crystal & space group & case & theory & remark & result \\
\hline
freestanding Ga$_{2}$O$_{3}$ membrane with ($\bar{2}$01) faces and 6 cation layers, taken from the β polymorph (C2/m) & - & orientation referred to a 12.2 Å × 3.0 Å × 5.8 Å cell, 2×1 periodic cell, after adsorption of 2 HCl per 45 Å² on each face & r2SCAN+rVV10 & not checked against measurements; sensitive to the arrangement of H; the k-mesh can miss a band edge & E$_{ea}$ relative to the bulk conduction-band edge (mean of both sides) 5.74 eV \\
InGaZnO$_{4}$ & P2/m & zinc monovacancy next to an aluminum substitutional on zinc, Ga and Zn ordered in rows, charge 0, spin 1/2, about C1 symmetry, nucleus: O with 3 In at 2.10 Å, 3.1 Å from the atom with the most spin & HSE06 & this charge is never the stable one & ¹⁷O isotropic hyperfine coupling constant -7.83 MHz; ¹⁷O axial hyperfine parameter b with A∥ = a + 2b -5.49 MHz; oxygen-17 quadrupole coupling constant (QCC) 3.34 MHz; quadrupole asymmetry parameter 0.19; spin-up minus spin-down electron count in the atom's Voronoi cell 0.030 electrons; integrated s spin density inside the atomic PAW sphere 0.001 electrons \\
beta-Si$_{3}$N$_{4}$ & - & antimony substitutional on nitrogen, N sublattice position coordinated by 3 Si atoms, mean separation 1.74 Å, total spin magnetization 0 μB (charge state -2), 1 μB (charge state -3) & r2SCAN & it has rearranged away from the named sites; one charge is never the lowest (negative U); such values missed their lab check & emission linewidth at 0 K for hole capture by the -3 charge state 0.47 eV \\
Ti + Y system (two neutral atoms in free space) & - & zero of energy at infinitely separated atoms, lowest electronic state obtained & scalar-relativistic r2SCAN & not checked against measurements & potential energy of interaction with the atoms 0.6 Å apart 852.7 eV; potential energy of interaction with the atoms 0.7 Å apart 515.1 eV; potential energy of interaction with the atoms 0.8 Å apart 314.7 eV \\
GeSi3 & P-4m2 & interstitial Ni, an ordered alloy & r2SCAN & may be far off, from a poor partition & Bader charge on Ni for defect charge state q = 0 -0.25 e \\
gas-phase dissociative ionization e⁻ + ScCl2(NEtMe) → ScCl2⁺ + NEtMe + 2 e⁻ & - & - & r2SCAN-D4//ωB97X-D3(BJ) & not checked against measurements & thermochemical threshold at 0 K 10.72 eV \\
an isolated pair of neutral S and Pd atoms & - & lowest electronic state found, spin-unrestricted & scalar-relativistic ωB97M-V & unlike r2SCAN's & twice the total spin projection (2S_z) at 0.9 Å 0.00 \\
gallium zinc oxide (amorphous, 5 Ga per 1 Zn) & - & metal with a share of the trapped electrons at interstitial H (charge -1; with two electrons trapped on metals) & r2SCAN & such values missed their lab check; a learned potential made the glass; some sites may ionize in a larger cell; some sites include a lasting rearrangement of the glass; most sites are probably less stable than at charge +1 & ⁷¹Ga QCC magnitude (C_Q), avg. of 12 sites where the metal is Ga 28.8 MHz; smallest magnitude of the ⁷¹Ga quadrupole coupling constant C_Q over 12 sites where the metal is Ga 18.3 MHz; maximum absolute ⁷¹Ga quadrupolar coupling constant C_Q among 12 sites where that atom is Ga 38.2 MHz; 1σ spread in the absolute ⁷¹Ga quadrupole coupling constant C_Q across 12 sites where the atom is Ga 5.7 MHz \\
amorphous Al$_{2}$O$_{3}$ with 7.2 OH per 100 Å² of surface & - & reaction [C2H5S2]* + MoO2Cl2 → Cl* + [C2H5S2]MoO2Cl at a full inhibitor layer of 1,2-ethanedithiol (bound by ethanedithiol + OH* → C2H5S2* + H2O; 2.7 per nm²), in-plane cell area 1.11 nm² & HSE06-D3(BJ)//r2SCAN+rVV10 & not checked against measurements; an unconfirmed saddle; one patch of a glass that a learned potential made; the slab has a lower form & ΔE‡ relative to the separated reactants -0.80 eV; activation barrier relative to the adsorbed state 0.52 eV \\
CO/C54-TiSi$_{2}$(131) (Si/Ti-terminated, axis convention a < b < c) & - & - & r2SCAN+rVV10//rev-vdW-DF2 & the same calculation in rev-vdW-DF2 missed its lab check & adsorption energy (negative values indicate binding) -1.93 eV; E$_{form}$ (ref. CH$_{4}$(g), H$_{2}$O(g), H$_{2}$(g)) 1.14 eV \\
Y2Au2In & P4/mbm & r2SCAN structure & HSE06 & - & ρλ along the a axis at constant λ 28.8 ×10⁻¹⁶ Ω m²; resistivity–mean free path product for transport along c, constant-λ approximation 9.11 ×10⁻¹⁶ Ω m²; constant-mean-free-path ρλ (harmonic mean over the three principal axes) 16.7 ×10⁻¹⁶ Ω m² \\
breakdown of CoH(PF$_{3}$)$_{2}$ already adsorbed on Co/Si-terminated CoSi(100) into CoH(PF$_{3}$)* and PF$_{3}$* & - & - & RPBE//rev-vdW-DF2 & this method puts whole depositions too far uphill & reaction energy at infinite separation of the adsorbed species -0.48 eV \\
initially bare (110)-oriented rutile TiO$_{2}$ after replacement of 3.5 × 10¹⁴ O atoms/cm² with 2 F per atom removed & - & 1.15 nm² slab cell & r2SCAN+rVV10 & sensitive to the slab's thickness & N$_{broken}$ (back bonds, per cell) 0.0 \\
reaction Mo(CO)3(NH3)(g) + e⁻ → Mo(CO)3(g) + NH3⁺(g) + 2e⁻ & - & - & B2GP-PLYP-D3(BJ)//ωB97X-D3(BJ) & not checked against measurements & thermochemical threshold at 0 K 11.42 eV \\
alpha-quartz SiO$_{2}$ & P3$_{2}$21 & tin substitutional on silicon next to a phosphorus substitutional on silicon, charge +1, atom: P with 4 O at 1.52 to 1.54 Å, part of the defect & HSE06 ΔSCF on r2SCAN geometries & such values missed their lab check, which had only other elements & ΔE$_{B}$(P 2p) relative to P_Si (q = +1) -0.35 eV \\
shorted MFM stack of RuAl(110)/o-HfO$_{2}$(001) (Pca21)/RuAl(110) & - & monodomain film of 8 cation layers, abrupt interfaces, RuAl in the CsCl structure strained to match it, cubic fluorite as the nonpolar reference, layer 1 at the tail of the polarization vector & r2SCAN+rVV10 & not checked against measurements & avg. cation Bader charge, cation plane no. 1 2.48 e; avg. cation Bader charge, cation plane no. 2 2.65 e; avg. cation Bader charge, cation plane no. 3 2.65 e; avg. cation Bader charge, cation plane no. 4 2.65 e; avg. cation Bader charge, cation plane no. 5 2.66 e; avg. cation Bader charge, cation plane no. 6 2.66 e \\
Cl-covered W(110) at a coverage of 3.5 Cl atoms/nm², starting from the clean surface & - & 0.85 nm² slab cell & r2SCAN+rVV10 & - & initial mean Bader charge of surface W later bonded to 1 added Cl -0.07 e; mean net atomic charge (Bader) after modification, surface W with 1 added Cl neighbors 0.13 e; initial mean bond distance to back-bonded W neighbours, intact bonds, for surface W that takes up 1 added Cl 2.717 Å; post-modification average W–W back-bond distance (unbroken bonds) at surface W sites with 1 added Cl 2.729 Å \\
B19 Mg$_{0.5}$Cd$_{0.5}$ & - & r²SCAN meta-GGA geometry, axes labelled c, a, b from longest to shortest & LAK + Boltzmann transport with a constant mean free path & the same calculation in r2SCAN missed its lab check & apparent carrier concentration from the magnitude of the mean Hall coefficient at 295 K 3.27 ×10²² cm⁻³; μ$_{Hall}$/ℓ (T = 295 K, MFP ℓ in nm) 1.43 cm²/Vs \\
gaseous CoCp(CO)⁺ & - & quartet, cation of: carbonyl(cyclopentadienyl)cobalt & ωB97X-D3(BJ) & a ground state's spin is unsure & ZPVE 2.516 eV \\
hydroxylated m-HfO$_{2}$($\bar{1}$11) with terminal and bridging OH coverages of 2.3 and 2.3 nm⁻² & - & C atom (bonded to 3 H and C) of intact adsorbed acetic acid, surface concentration Γ = 0.76 nm⁻² & HSE06 ΔSCF on r2SCAN+rVV10 geometries & not checked against measurements; at best metastable, as a reacted form is lower & ΔBE(C 1s) vs. C bonded to 3 H and C in AcOH(g) -0.78 eV \\
SiO$_{2}$/Si$_{3}$N$_{4}$ interface & - & Si atom (bonded to 4 N at 1.67 to 1.82 Å; 3.1 Å from the defect's centre; 6.9 Å into the amorphous Si3N4 from the interface) at an N vacancy (charge +1; 4.6 Å into the amorphous Si3N4 from the interface) in a stack & HSE06 & one small model of the interface & ground-state IAO charge of Si 1.50 e \\
Mg on Ta's site in amorphous Ru50Ta50 & - & mean over sites & RPBE on r2SCAN geometries & not checked against measurements; a learned potential made the glass; only 2 sites gave a value & site-substitution energy against elemental bulk Mg and Ta 0.72 eV \\
gaseous BCl2(NEt2) & - & name: dichloro(diethylamino)borane & ωB97M-V//ωB97X-D3(BJ) & not checked against measurements; the ion is at best metastable & negative-ion vertical detachment energy 0.54 eV \\
HCN (solvent: water) & - & singlet, protonated at C; ligand, in any protonation state: cyanide & ωB97M-V/SMD//B3LYP-D4 with 12 explicit outer waters & - & average total charge on the outer waters (IAO analysis) 0.01 e \\